Simulation summary

compound; symmetry; system; functional; remark; mean density of states in a window of roughly ±0.2 eV centred on EF [states/eV per atom]
Sn2Ge3; C2/m; (100) slab, 18.7 Å film, hydrogen-capped; vdW-DF-C09; doubtful; 0.026
Zr3N2; R-3c; (0001) slab, 7.8 Å film; DFT (PBE); doubtful; 0.588